Task: estimate the r²SCAN+rVV10 result for the short-circuited W(110)/Pca2_1-ZrO₂(001)/W(110) heterostructure (8 cation planes thick, bcc W strained to fit the film, abrupt single-domain model, polarization counted from cubic fluorite, with 1/2 H added for each outermost cation at its top interface, polarized away from the top interface, at the interface that the polarization points away from) (remark: not checked against measurements).
Answer: density of atomic contacts across the interface between film-side Zr and electrode-side W 28.8 per nm², shortest Zr(film)–W(electrode) distance 2.99 Å and average Zr(film)–W(electrode) contact distance 3.49 Å